Calculated properties

When SiF4 adsorbed on the bare (111) facet of Ir (molecular adsorbate, areal density 0.98 nm⁻²) is calculated with r²SCAN+rVV10, the d_min(F_ads···Ir_surf), nonbonded is 3.16 angstrom and the largest adsorption-induced change in Si-F bond length is 0.003 angstrom.